{"compound": "Ba3SrTa2O9", "space_group": "P-3m1", "system": "Rb substituting for Ba (12-fold site), 11.1% Rb", "method": "r²SCAN+rVV10", "total magnetic moment per cell [μB]": 1, "maximum site-projected spin moment [μB]": 0.116}
{"compound": "SnPtSe", "space_group": "Pca2_1, no. 29", "method": "PET-OMat-S (machine-learned potential)", "incompressibility [GPa]": 104}
{"compound": "BiSnIn", "space_group": "P3m1, no. 156", "system": "(11-20)-oriented surface, 3.4 Å thick layer", "method": "DFT (r2SCAN)", "avg. NN distance r_NN [Å]": 3.056, "geometric slab thickness excluding atomic radii [Å]": 1.421, "shortest nearest-neighbor distance [Å]": 2.986}
{"compound": "Ga4Te2SeS", "system": "nanosheet", "method": "PBEsol+D3(BJ)", "ionization energy [eV]": 5.5}
{"compound": "CsKHgTe", "space_group": "P4222", "method": "revM06", "calculated energy band gap [eV]": 3.6}
{"compound": "Ba4BO7", "space_group": "P1, no. 1", "system": "pair in the middle configuration", "method": "DFT (r2SCAN)", "pair interaction energy E_int (negative values indicate attraction) [eV]": -0.734}
{"compound": "Co4RuSi5", "space_group": "P4/mmm, no. 123", "method": "DFT (PBEsol)", "lattice parameter a [Å]": 2.842, "c-axis length [Å]": 13.38, "mass density [g cm⁻³]": 7.335, "avg. NN distance r_NN [Å]": 2.405, "shortest nearest-neighbor distance [Å]": 2.394}
{"compound": "AlTa4C3", "space_group": "P6_3/mmc, no. 194", "system": "cadmium on the aluminum site (CdAl), 16.7% Cd-doped", "method": "DFT (r2SCAN)", "lattice parameter a [Å]": 3.125, "c-axis length [Å]": 24.32, "mean dopant-site bond length (CN = 12) [Å]": 3.035, "volumetric strain based on volume per atom [%]": 0.642}
{"compound": "CuAg3Au12", "space_group": "P4/mmm, no. 123", "method": "r²SCAN+SOC", "DOS near E_F (about ±0.4 eV) [states/eV per atom]": 0.285}
{"compound": "AgCuGeS3", "space_group": "P1, no. 1", "method": "DFT (r2SCAN)", "mass density [g cm⁻³]": 4.672, "avg. NN distance r_NN [Å]": 2.279, "avg. distance from Cu to its 4 NNs [Å]": 2.279, "avg. distance from Ag to its 4 NNs [Å]": 2.542}
{"compound": "Sc6O4N", "space_group": "C2, no. 5", "method": "DFT (r2SCAN)", "avg. distance from N to its 6 NNs [Å]": 2.191, "avg. distance from O to its 6 NNs [Å]": 2.234}
{"compound": "Zn6MgSe7", "space_group": "R3m, no. 160", "system": "neutral selenium vacancy (VSe) (site 6 of 7), relative to the pure elements, supercell of 42 atoms", "method": "TM", "remark": "doubtful: it includes the strain energy of another functional's geometry", "ΔE_f [eV]": 3.6}